First-principles data

| formula | symmetry | functional | remark | E_form [eV/atom] | experiment |
|---|---|---|---|---|---|
| InGa2AlSb4 | R3m | vdW-DF3-opt1 | - | -0.12 | - |
| KLiHgSe2 | I-4m2 | PET-OMAD-S (machine-learned potential) | - | -0.87 | - |
| AlVO4 | F-43m | DFT (PBEsol) | - | -2.66 | - |
| MgCd2ZnSTe3 | Amm2 | r2SCAN meta-GGA | - | -0.69 | - |
| CrMoNi10 | I4/mmm | r2SCAN+rVV10 | doubtful: it includes the strain energy of another functional's geometry | 0.04 | - |
| InGaAlAs3 | Cc | vdW-DF-cx | doubtful: it includes the strain energy of another functional's geometry | -0.30 | - |
| ilmenite-type MgGeO3 | - | DFT-LDA | doubtful: it includes the strain energy of another functional's geometry | -2.50 | MgGeO3 (phase not stated): formation enthalpy = -1208.3 kJ/mol (298 K) |
| Li9NTe3 | Pm-3m | DFT (PBEsol) | - | -0.84 | - |
| Mg3Ir2ZnSi2 | P3m1 | DFT-LDA | - | -0.61 | - |
| Cd2GeTe4 | I-4 | optB88-vdW | - | -0.24 | - |
| TaTiPd2 | P4mm | HSE06 hybrid DFT | - | -0.60 | - |
| Pd3PtAu2In6 | Immm | DFT-LDA | doubtful: it includes the strain energy of another functional's geometry | -0.37 | - |
| Ga3Al2P3As2 | Imm2 | MS2 | doubtful: it includes the strain energy of another functional's geometry | -0.52 | - |
| Ag2ZnPbSe4 | I-4 | PBEsol+D3(BJ) | - | -0.14 | - |
| Ga2Al2As3Sb | C2 | SG4 | - | -0.23 | - |
| TiRh2 | Cmmm | rVV10 | doubtful: it includes the strain energy of another functional's geometry | -0.65 | - |
| MgHg3Te4 | P-4m2 | DFT (PBEsol) | - | -0.31 | - |
| Y2PTe | R-3m | PET-MAD-S 1.6 (machine-learned potential) | - | -1.81 | - |
| ZrIn2Ga | I4/mmm | PET-OMAD-S (machine-learned potential) | - | -0.38 | - |
| AgInSeS | Pm | MS0 | - | -0.36 | - |
| MgGeAs2 | Pna21 | DFT (PBEsol) | - | -0.23 | - |
| BClBrI | P21/m | SCAN | doubtful: it includes the strain energy of another functional's geometry | -0.69 | - |
| Ga5P3Sb2 | R3m | DFT-LDA | - | -0.24 | - |
| MgTiIrRh | F-43m | SevenNet-l3i5 (machine-learned potential) | - | -0.79 | - |
| BaMgAg2Al | Imm2 | r2SCAN meta-GGA | doubtful: it relaxed to a cell whose proportions differ from the given one's by over 8% | -0.17 | - |
| In3Al2P2Sb3 | R3m | DFT (PBEsol) | - | -0.13 | - |
| NaHS | C2 | r2SCAN meta-GGA | doubtful | -0.82 | NaHS (R-3m): formation enthalpy = -56.5 kcal/mol (298 K) |
| Mn3Ir | Pm-3n | SevenNet-0 (machine-learned potential) | not the ground state | -0.03 | - |
| CsAlBiH | P3m1 | HSE06 hybrid DFT | - | -0.34 | - |
| ZrCuSi2 | P4/nmm | r2SCAN meta-GGA | - | -0.54 | - |
| In2GaP2As | C2 | HSE06 hybrid DFT | - | -0.38 | - |
| Sr5CaAg4Zn2 | C2/m | r2SCAN+D3(BJ) | - | -0.19 | - |